non-crystalline InGaZnO4 carrying 6.9 OH per nm² of surface, surface O atom (bonded to 2 H and 2 Zn; donating an H bond to F, donating an H bond to O; 0.1 Å below the adsorbate-free surface's top heavy atom) beside intact adsorbed MoF6, coverage 0.86 per nm² by r²SCAN+rVV10 (remark: one small patch, and a learned potential made the glass; the surface is metastable, as it has a lower form; at best metastable, as a reacted form is lower; a bond of the surface opens) → min. O-H bond distance 1.00 Å, longest O–H bond 1.01 Å, min. O-Zn bond distance 2.09 Å, longest O–Zn bond 2.24 Å, H-to-acceptor separation in the H bond donated to oxygen 1.67 Å, H-to-acceptor separation in the H bond donated to fluorine 1.62 Å
TiCl4 adsorbed on amorphous Al2O3 with 7.2 OH per nm², coverage 0.90 per nm², intact by RPA+rSE@PBEsol//r²SCAN+rVV10 (remark: not checked against measurements; one small patch, and a learned potential made the glass; the surface is metastable, as it has a lower form) → E_slab+ads − E_slab − E_ads,free -1.80 eV